Compound & Space group & System & Functional & Remark & Result \\
\hline
Ra$_2$TeF$_2$ & I4/mmm, No. 139 & As at the Te position, 1 of 5 replaced & DFT-LDA & doubtful: the cell's symmetry or starting geometry may have kept it from a lower structure & substitution energy 2.6 eV \\
Ti2TaW2N5 & P3m1 & neutral Ta-on-W antisite (site 2 of 2), 40-atom cell, from the pure elements & MACE-MPA-0 (machine-learned potential) & - & formation energy -1.5 eV \\
Na$_2$BaSiSe$_4$(100) & I-42m, No. 121 & 11.1 Å thick layer & HSE12s & - & electron affinity 3.2 eV \\
HgZnS$_2$(100) & Pmn2$_1$, No. 31 & 9.8 Å thick layer & DFT-LDA & doubtful: it includes the strain energy of another functional's geometry & surface energy 0.5 J/m² \\
CoPtSi2 & P21 & (001) surface, 4.7 Å film & GGA-PBEsol & - & surface energy 1.0 J/m² \\
ZrAuCu$_4$ & F-43m, No. 216 & neutral Au monovacancy, calculated in a cell of 24 atoms & GGA-PBEsol & - & density of states within about 0.4 eV of the Fermi level 0.482 states/eV per atom \\
NiCu5Al4 & Cm & (010) surface, 8.1 Å film & N12 & - & calculated band gap 0.0 eV \\
RbAgGaF$_6$ & C2, No. 5 & - & SevenNet-0 (machine-learned potential) & doubtful & elastic constant C44 8.51 GPa; Poisson's ratio (Hill average) 0.351; longitudinal speed of sound in a polycrystal 3.158 km/s; transverse speed of sound in a polycrystal 1.512 km/s; elastic Debye temperature 191.2 K \\
MnZrO$_3$ & R3c, No. 161 & neutral Mn monovacancy, supercell size: 40 atoms, reference: pure elements & r²SCAN & doubtful: two programs disagree under PBEsol & formation energy 2.6 eV \\
Hf$_3$TiBi$_2$P$_2$(11-20) & P3m1, No. 156 & 9.4 Å thick layer & r²SCAN+SOC & doubtful: it includes the strain energy of another functional's geometry & surface energy 1.5 J/m² \\
Ti$_2$PdN & P6$_3$/mmc, No. 194 & - & r²SCAN & - & lattice constant a 2.966 Å; lattice constant c 13.30 Å \\
YBr$_3$ & - & neutral Br monovacancy in a sheet, 32-atom cell, Br-rich growth conditions & HSE & doubtful: it includes the strain energy of another functional's geometry & formation energy 4.5 eV \\
IrNi$_5$(110) & C2/m, No. 12 & 12.8 Å thick layer & HSE & doubtful: it includes the strain energy of another functional's geometry & surface energy 1.6 J/m² \\
Mg$_4$Zr$_4$PdAu$_3$In$_4$ & P-43m, No. 215 & - & r²SCAN & - & reflectance at 589 nm 43.19 %; refractive index at 589 nm 2.974; extinction coefficient at 589 nm 2.269; refractive index at 193 nm 1.325; extinction coefficient at 193 nm 2.600 \\
Ti$_3$TaRu$_4$ & P4/mmm, No. 123 & neutral Ta-on-Ru antisite defect (8-fold site), supercell size: 32 atoms, reference: pure elements & r²SCAN+D3(BJ)+SOC & doubtful: it includes the strain energy of another functional's geometry & formation energy 1.6 eV \\
La$_2$NiCuGe$_2$(11-20) & P-6m2, No. 187 & 8.3 Å thick layer & r²SCAN & - & calculated band gap 0.0 eV \\
Cs$_2$K$_2$OsO$_4$(010) & C2/m, No. 12 & 6.4 Å thick layer & GGA-PBEsol & - & electron affinity 1.1 eV \\
W$_2$MoVTe$_8$ & Imm2, No. 44 & - & rVV10 & - & density of states within about 0.4 eV of the Fermi level 0.414 states/eV per atom; spin polarisation near the Fermi level -11.58 %; largest spin moment on one atom 0.731 μB \\
Rb$_2$ReCl$_6$(111) & Fm-3m, No. 225 & 11.5 Å thick layer & r²SCAN+D3(BJ) & not the ground state & largest spin moment on one atom 2.050 μB \\
Mg2Zn3STe4 & R3m & (11-20) surface, 4.3 Å film & PET-OMat-S+D3(BJ) (machine-learned potential) & - & surface energy 0.4 J/m² \\
BaAu$_2$Sn$_2$ & P4/nmm, No. 129 & - & r²SCAN & - & formation energy -0.6 eV per atom \\
MnCo$_4$Ga$_5$(110) & P4/mmm, No. 123 & 7.9 Å thick layer & r²SCAN & - & magnetic moment 0.5 μB per atom \\
Pb$_2$Sn$_2$SSe$_3$ & P4mm, No. 99 & Bi at the Se position (site 2 of 3), 1 of 12 replaced & GGA-PBEsol & - & calculated gap between filled and empty levels 0.000 eV \\
BeZnSiGeAs$_4$ & I-4, No. 82 & - & PET-MAD-S 1.6 (machine-learned potential) & - & bulk modulus 71 GPa \\
Ag$_4$Hg$_2$Sn$_2$SeS$_7$ & P1, No. 1 & - & SevenNet-0 (machine-learned potential) & - & shear modulus (Hill average) 9.04 GPa; Young's modulus (Hill average) 25.47 GPa; highest zone-centre vibration of the computed cell 309.6 cm⁻¹; energy of mixing from Ag2HgSnSe4 and Ag2HgSnS4 in the Pmn21 structure -0.120 meV/atom; Poisson's ratio (Hill average) 0.408; longitudinal speed of sound in a polycrystal 3.270 km/s \\
SrBiO$_2$Br(010) & P2$_1$/m, No. 11 & 4.2 Å thick layer & r²SCAN+D3(BJ)-ATM & - & ionization energy 6.2 eV \\
Ti$_5$In$_6$(001) & Immm, No. 71 & 6.6 Å thick layer & r²SCAN & - & surface energy 1.4 J/m² \\
BaCu$_2$O$_2$ & I4$_1$/amd, No. 141 & - & N12-SX & - & calculated widest gap near the Fermi level 2.465 eV; calculated gap between filled and empty levels 2.465 eV \\
Sr$_2$SbBr & I4$_1$/amd, No. 141 & - & OFR2 & doubtful & electron effective mass 0.42 electron masses \\
Sc$_3$Cu$_3$SiGe$_2$ & P31m, No. 157 & Au at the Cu position, 1 of 9 replaced & DFT-LDA & - & density of states within about 0.4 eV of the Fermi level 0.261 states/eV per atom \\
Ba2Cu2HfS5 & C2/m & (010) surface, 7.8 Å film & HISS & - & calculated band gap 2.6 eV \\
BaMgS$_2$O$_8$ & R-3, No. 148 & neutral Ba monovacancy, calculated in a cell of 48 atoms & r²SCAN+D3(BJ) & - & net spin moment of the cell 2 μB; largest spin moment on one atom 0.111 μB \\